DFT results

formula  space group  case  theory  remark  result
RuSn$_2$  I4/mcm  Os incorporated on the Ru sublattice (OsRu), doped with 25% osmium  HISS  -  average DOS within approximately ±0.4 eV of the Fermi level 0.405 states/eV per atom
Cr$_2$Ti$_2$NbN$_5$  I4mm  neutral Cr vacancy (VCr) (site 2 of 2), 50-atom supercell  DFT-PBEsol  not the ground state  average DOS within approximately ±0.4 eV of the Fermi level 0.514 states/eV per atom; spin polarisation in the vicinity of the Fermi level 25.22 %; maximum site-projected spin moment 2.046 Bohr magnetons
MgRhSi$_2$  Cmcm  neutral Si vacancy (VSi), 32-atom supercell  DFT-PBEsol  -  average DOS within approximately ±0.4 eV of the Fermi level 0.309 states/eV per atom
Ru$_2$Ni$_3$PtAl$_6$  P4/mmm  Fe incorporated on the Ru sublattice (FeRu), substitution level 1/8  vdW-DF2  -  average DOS within approximately ±0.4 eV of the Fermi level 0.402 states/eV per atom
Sc$_4$AsSb$_2$Bi  P2/m  -  MVS  -  average DOS within approximately ±0.4 eV of the Fermi level 0.144 states/eV per atom
MoRu$_2$Si  P4/mmm  neutral Mo vacancy (VMo), 32-atom supercell  vdW-DF3-opt1  -  average DOS within approximately ±0.4 eV of the Fermi level 0.632 states/eV per atom
W$_3$Si$_5$C$_8$  Pm  neutral W vacancy (VW) (site 1 of 3), 64-atom supercell  DFT-r2SCAN  -  average DOS within approximately ±0.4 eV of the Fermi level 0.244 states/eV per atom
Ni$_5$Al$_3$  Cmmm  Au incorporated on the Ni sublattice (AuNi) (next to 6 Al and 6 Ni), substitution level 1/20  DFT-PBEsol  -  average DOS within approximately ±0.4 eV of the Fermi level 0.467 states/eV per atom
ZrNbTe$_4$  P$\bar{3}$m1  vanadium incorporated on the Nb sublattice, substitution level 1/4  DFT-HSE06  -  average DOS within approximately ±0.4 eV of the Fermi level 0.264 states/eV per atom; spin polarisation in the vicinity of the Fermi level 0.81 %; cell spin magnetic moment 3.099 Bohr magnetons; maximum site-projected spin moment 2.523 Bohr magnetons
Pd$_3$Te$_8$  R$\bar{3}$  -  HSE12s  -  average DOS within approximately ±0.4 eV of the Fermi level 0.438 states/eV per atom
Pt$_2$Mg$_3$  C2/m  -  DFT-r2SCAN  -  average DOS within approximately ±0.4 eV of the Fermi level 0.357 states/eV per atom
SnGe$_4$Si  P1  -  rev-vdW-DF2  -  average DOS within approximately ±0.4 eV of the Fermi level 0.056 states/eV per atom
CaMgSc2Zn4  R-3m  -  HSE12s  -  average DOS within approximately ±0.4 eV of the Fermi level 0.434 states/eV per atom
ZrTi$_3$C$_2$  P$\bar{3}$m1  neutral Zr-on-Ti antisite defect (ZrTi), 36-atom supercell  r2SCAN+D3(BJ)-ATM  -  average DOS within approximately ±0.4 eV of the Fermi level 0.763 states/eV per atom
Pt$_2$NiGa  P4/mmm  -  SG4  -  average DOS within approximately ±0.4 eV of the Fermi level 0.819 states/eV per atom
Ca$_2$Co$_4$Ga$_5$Ge  Cm  middle dopant–dopant configuration  r2SCAN+rVV10  -  average DOS within approximately ±0.4 eV of the Fermi level 0.592 states/eV per atom; pair binding energy (negative = bound) -0.173 eV
rock-salt InTe  -  Au incorporated on the In sublattice (AuIn), substitution level 1/16  vdW-DF-C09  -  average DOS within approximately ±0.4 eV of the Fermi level 0.407 states/eV per atom
Mg2Ir5AlB2  P4/mbm  Fe substituting for Ir (4-fold site), 1 in 20  DFT-r2SCAN  -  average DOS within approximately ±0.4 eV of the Fermi level 0.265 states/eV per atom; spin polarisation in the vicinity of the Fermi level -3.41 %; cell spin magnetic moment 1.894 Bohr magnetons; maximum site-projected spin moment 2.295 Bohr magnetons
Ba$_2$SrInO  P4/mmm  Zr incorporated on the Ba sublattice (ZrBa), substitution level 1/12  DFT-HSE06  -  average DOS within approximately ±0.4 eV of the Fermi level 0.465 states/eV per atom
Nb$_2$Mo$_2$AlC$_3$  P6$_3$/mmc  -  MS-B86bl  -  average DOS within approximately ±0.4 eV of the Fermi level 0.455 states/eV per atom
Co$_8$Ga$_7$Ni  I4/mmm  short dopant–dopant distance  r2SCAN+rVV10  -  average DOS within approximately ±0.4 eV of the Fermi level 0.607 states/eV per atom; spin polarisation in the vicinity of the Fermi level -11.42 %; cell spin magnetic moment 11.95 Bohr magnetons; maximum site-projected spin moment 1.143 Bohr magnetons
GeS  Amm2  neutral Ge-on-S antisite defect (GeS) (4-fold site), 24-atom supercell  DFT-HSE06  -  average DOS within approximately ±0.4 eV of the Fermi level 0.154 states/eV per atom
NbSnPtS6  P3m1  neutral Sn interstitial, 36-atom cell  TASK  -  average DOS within approximately ±0.4 eV of the Fermi level 0.207 states/eV per atom
Au$_3$In$_4$Sn$_2$  P$\bar{3}$m1  neutral Sn vacancy (VSn), 36-atom supercell  HSEsol  -  average DOS within approximately ±0.4 eV of the Fermi level 0.334 states/eV per atom
tetragonal YC2  I4/mmm  Na substituting for Y, 1 in 8  DFT-PBEsol  -  average DOS within approximately ±0.4 eV of the Fermi level 0.229 states/eV per atom
RuOsPO$_5$  C2/c  -  N12  -  average DOS within approximately ±0.4 eV of the Fermi level 0.209 states/eV per atom
YRuAl11  C2/m  -  DFT-r2SCAN  -  average DOS within approximately ±0.4 eV of the Fermi level 0.388 states/eV per atom
HfTa$_4$Nb$_2$C$_7$  C2/m  neutral C vacancy (VC) (next to 2 Hf, 1 Nb and 3 Ta), 28-atom supercell  DFT (LDA)  -  average DOS within approximately ±0.4 eV of the Fermi level 0.337 states/eV per atom
Rh$_2$PtAl  I$\bar{4}$m2  neutral Rh vacancy (VRh) (site 2 of 2), 32-atom supercell  DFT-r2SCAN  -  average DOS within approximately ±0.4 eV of the Fermi level 0.852 states/eV per atom
CaAu2Ge2  I4/mmm  neutral H interstitial, 25-atom cell  DFT-HSE06  -  average DOS within approximately ±0.4 eV of the Fermi level 0.256 states/eV per atom
Sc$_5$Pd$_2$Au  I4/mcm  neutral Sc vacancy (VSc) (12-fold site), 32-atom supercell  DFT-HSE06  -  average DOS within approximately ±0.4 eV of the Fermi level 0.757 states/eV per atom
δ-Pd$_2$Al$_3$  P$\bar{3}$m1  -  DFT (LDA)  -  average DOS within approximately ±0.4 eV of the Fermi level 0.232 states/eV per atom